{"formula": "Zr2Zn3Al", "sg": "Pmm2", "xc": "DFT-r2SCAN", "formation enthalpy [eV per atom]": -0.43}
{"formula": "SmAuGa", "sg": "Pnma", "xc": "DFT-r2SCAN", "superconducting gap variation over the Fermi surface (r2SCAN) [%]": 33, "coherence length ξ of the defect-free superconductor calculated with the r2SCAN functional [nm]": 374, "clean-limit London penetration depth (r2SCAN) [nm]": 67, "r2SCAN product λ⟨ω²⟩ of EPC constant and mean square phonon frequency [meV²]": 68, "ω_log [meV]": 9.7}
{"formula": "Pd4GaSn", "sg": "Pnma", "xc": "DFT-r2SCAN", "compression modulus [GPa]": 131}
{"formula": "Ti7WN8", "sg": "Fm-3m", "xc": "DFT-r2SCAN", "compression modulus [GPa]": 309}